Calculated properties

Within GGA-PBEsol, Sn4AgSe5(100) surface [I4/m] (t_film = 9.2 Å) is found to have an average DOS within approximately ±0.2 eV of the Fermi level of 0.308 states/eV per atom.
N incorporated on the C sublattice (next to 1 Hf, 2 Nb and 3 Ta) in Nb3Ta3Hf2C8 [C2/m] (with 6.25% nitrogen) was studied in HSE, where its average DOS within approximately ±0.4 eV of the Fermi level equals 0.249 states/eV per atom.
Within HSE, antifluorite Mg2Si is found to have a median energy of optical transitions of 3.352 eV.
GaInPd2 [P63/mmc] was studied in optB88-vdW, where its average DOS within approximately ±0.4 eV of the Fermi level equals 0.296 states/eV per atom.
V2SnO6 [P-31m] was studied in SevenNet-l3i5 (machine-learned potential), where its volume equals 11.0 A^3/atom.
Pb5STe4(11-20) surface [R-3m] (t_film = 6.7 Å) was studied in HSE, where its theoretical band gap equals 0.37 eV.
Sn4Rh3 [R-3m] was studied in GGA-PBEsol, where its average DOS within approximately ±0.2 eV of the Fermi level equals 0.438 states/eV per atom.
Within PET-OMAD-S (machine-learned potential), CuPS(010) surface [Pnma] (t_film = 7.1 Å) is found to have an E_surf of 0.56 J m⁻².
Pt incorporated on the Rh sublattice (site 1 of 3) in Co5Rh3Ru4 [P3m1] (with 8.33% platinum) was studied in r²SCAN+rVV10, where its average DOS within approximately ±0.4 eV of the Fermi level equals 1.024 states/eV per atom, its spin polarization around the Fermi energy equals -9.99 %, its net spin magnetisation per cell equals 41.4 μ_B and its maximum site-projected spin moment equals 2.081 μ_B.
Within DFT-LDA, a neutral As-site vacancy in a sheet of AsSeCl (36 atoms per supercell) (remark: doubtful) is found to have a work function Φ of 5.85 eV.
stannite CdCu2SiTe4(100) surface (t_film = 15.2 Å) was studied in TM (remark: doubtful: it includes the strain energy of another functional's geometry), where its E_surf equals 0.60 J m⁻².
Al2Cu2S3Te [C2] was studied in r²SCAN+D3(BJ), where its theoretical largest gap near EF equals 1.639 eV and its theoretical gap between the highest occupied and lowest unoccupied levels equals 1.639 eV.